formula & space group & case & method & remark & result \\
\hline
c-boron nitride & - & H interstitial neighboring B-site C (Hᵢ–C(B)), ground-state configuration in each charge state & r²SCAN & not checked against measurements & E(+1/0) - E_VBM 2.10 eV; linear pressure coefficient of ε(+1/0) − E_VBM 4 meV/GPa; pressure coefficient of the depth of the (+1/0) charge transition level below the conduction band edge 0 meV/GPa \\
silicon & - & In substitutional neighboring a B substitutional (In(Si)–B(Si)), ground-state configuration in each charge state & HSE06 & the pair may not be bound & E(-1/-2) - E_VBM 0.63 eV; linear pressure coefficient of ε(-1/-2) − E_VBM -7 meV/GPa; pressure coefficient of the depth of the (-1/-2) charge transition level below the conduction band edge -11 meV/GPa \\
4H-SiC & P63mc & interstitial O, net spin 1 μB at charge +1 and 0 μB at charge 0, in a metastable form at charge 0 & HISS & this method missed its lab check & E(+1/0) - E_VBM 0.92 eV; E_CBM - E(+1/0) 2.76 eV \\
monoclinic arsenic triselenide & P2₁/c & Se-site Sb (Sb(Se)), Wyckoff position 4e, coordinated by 2 As at 2.45 Å on average & HSE06 & not checked against measurements & E(+1/0) - E_VBM 0.56 eV; E_CBM - E(+1/0) 1.50 eV; E(0/-1) - E_VBM 1.08 eV; E_CBM - E(0/-1) 0.98 eV \\
Sb on S's site in free-standing monolayer 2H-MoS2 & - & - & HSE06 & a charge is only barely stable; such values missed their lab check & E(+1/0) - E_VBM 0.03 eV; E_CBM - E(+1/0) 2.20 eV; vacuum-aligned ε(+1/0) -6.35 eV \\
ordered Ga₀.₁₂₅Al₀.₈₇₅N & Cm & Ta interstitial (Taᵢ), chemically ordered alloy & HSE06 & a lower state may be missing; not converged with the cell's size; spin-orbit coupling matters here, and is left out; less sure for a partly filled d or f shell; a charge may not be stable; the host's gap may be too narrow; this method missed its lab check & E(+1/0) - E_VBM 3.66 eV; E_CBM - E(+1/0) 1.57 eV; E(0/-1) - E_VBM 3.88 eV; E_CBM - E(0/-1) 1.35 eV \\
zinc oxide & - & Zn-site Ce (Ce(Zn)) & r²SCAN with HSE06 band edges & less sure for a partly filled d or f shell; the host's gap may be too narrow; not checked against measurements & E(+2/+1) - E_VBM 1.66 eV; E_CBM - E(+2/+1) 0.88 eV \\
Re on W's site in free-standing monolayer WSi2N4 & - & - & dielectric-dependent range-separated hybrid r²SCAN & depends on the cell's size; such values missed their lab check & E(+1/0) - E_VBM 2.27 eV; E_CBM - E(+1/0) 0.99 eV; vacuum-aligned ε(+1/0) -3.52 eV; E(0/-1) - E_VBM 3.09 eV; E_CBM - E(0/-1) 0.17 eV; vacuum-aligned ε(0/-1) -2.71 eV \\
substitutional nitrogen impurity (N_O) in an amorphous oxide of Ga and Zn in the atomic ratio 1:1 & - & at an O site with original bond lengths of 1.83 and 1.84 Å (Ga–O) and 1.98 Å (Zn–O) & HSE06 & a learned potential made the glass; not checked against measurements, and a related check on crystals missed; one site in one model & E(+1/-1) - E_VBM 1.09 eV \\
2H-tungsten disulfide & - & W-site Zr (Zr(W)) & G0W0 from r²SCAN + r²SCAN+rVV10 relaxation energies & less sure for a partly filled d or f shell; not converged with the cell's size; not checked against measurements & E(-1/-2) - E_VBM 0.81 eV \\
single N-for-O substitution in a low-density model of amorphous InGaZnO₄ at 5.24 g/cm³ & - & O site with Ga–O = 1.82 Å and In–O = 2.15, 2.19 Å before defect formation & r²SCAN & a learned potential made the glass; not checked against measurements, and a related check on crystals missed; one site in one model & E(+1/-1) - E_VBM 0.64 eV \\
magnesium oxide & - & O-site N (N(O)) & DD-RSH-CAM & the carriers may be the host's own; a charge may not be stable; the host's gap may be too wide; this method missed its lab check & E(+3/+1) - E_VBM 1.64 eV; E_CBM - E(+3/+1) 6.89 eV \\
zinc-blende AlAs & F-43m & Ni on Al's site & HSE06 & less sure for a partly filled d or f shell; this method missed its lab check & E(0/-1) - E_VBM 0.53 eV; E_CBM - E(0/-1) 1.55 eV \\
bixbyite indium oxide & - & In-site Be (Be(In)), on In bonded to 6 O at 2.19 Å on average, magnetization 2 μB per cell at charge +1 and 1 μB per cell at charge 0 & r²SCAN & the same atoms are lower as another defect; this method missed its lab check & E(+1/0) - E_VBM 0.26 eV; E_CBM - E(+1/0) 1.41 eV \\
wurtzite AlN & P63mc & Cr on Al's site & HSE06 & less sure for a partly filled d or f shell; a charge may not be stable; the host's gap may be too narrow; this method missed its lab check & E(+2/+1) - E_VBM 0.14 eV; E_CBM - E(+2/+1) 5.46 eV \\
ordered Hf₀.₅Zr₀.₅O₂ & Cmmm & Zr-site Gd (Gd(Zr)) & DD-RSH-CAM & a lower state may be missing; this method missed its lab check; 4f levels left out & E(0/-1) - E_VBM 1.30 eV; E_CBM - E(0/-1) 5.15 eV \\
monoclinic ZrO2 & P21/c & Ru on Zr's site, net spin 1 μB at charge -3 and 0 μB at charge -4, in a metastable form at charge -3 & HSE06 & one charge is never the lowest (negative U) & E(-3/-4) - E_VBM 4.68 eV; E_CBM - E(-3/-4) 0.61 eV \\
low quartz (silica) & - & Si-site C (C(Si)), total magnetic moment 1 μB for q = +1 and 0 μB for q = 0 & HISS & this method missed its lab check & E(+1/0) - E_VBM 1.46 eV; E_CBM - E(+1/0) 7.52 eV \\
gallium nitride & - & N-site Br (Br(N)) & DD-RSH-CAM + a hydrogenic model with r²SCAN's band mass & - & E(+2/+1) - E_VBM 3.52 eV; E_CBM - E(+2/+1) 0.11 eV; E(+1/0) - E_VBM 3.61 eV; E_CBM - E(+1/0) 0.03 eV \\
CuAu-type In₀.₅Ga₀.₅As & - & vacant Ga site neighboring In-site Si (Va(Ga)–Si(In)), alloy with ordered site occupancies, energetically preferred defect structure taken separately for each charge & DD-r²SCAN & not checked against measurements & E(-1/-2) - E_VBM 0.38 eV; linear pressure coefficient of ε(-1/-2) − E_VBM -6 meV/GPa; pressure coefficient of the depth of the (-1/-2) charge transition level below the conduction band edge 105 meV/GPa \\
B-tantalum pentoxide & - & Ta-site B (B(Ta)) & G0W0 from r²SCAN + r²SCAN relaxation energies & a charge may not be stable; the host's gap is unsure; the carriers probably lie mostly on the host's atoms; not converged with the cell's size; not checked against measurements & E(+3/+2) - E_VBM 0.71 eV; E(+2/+1) - E_VBM 1.47 eV \\
adsorbed Ge adatom on a free-standing single puckered layer of GeSe & - & - & r²SCAN+rVV10 & such values missed their lab check & E(+2/+1) - E_VBM -0.17 eV; E_CBM - E(+2/+1) 1.78 eV; vacuum-aligned ε(+2/+1) -5.16 eV \\
2H-tungsten diselenide & P6₃/mmc & W-site Ni (Ni(W)) & HSE06 & less sure for a partly filled d or f shell; a charge may not be stable; this method missed its lab check & E(+1/0) - E_VBM 0.06 eV; E_CBM - E(+1/0) 1.46 eV; E(-1/-2) - E_VBM 1.29 eV; E_CBM - E(-1/-2) 0.22 eV \\
indium nitride & - & In-site Hf (Hf(In)) & DD-RSH-CAM + a hydrogenic model with r²SCAN's band mass & an unsure finite-size correction; spin-orbit coupling matters here, and is left out; less sure for a partly filled d or f shell; this method missed its lab check & E(+1/0) - E_VBM 0.68 eV; E_CBM - E(+1/0) 0.00 eV \\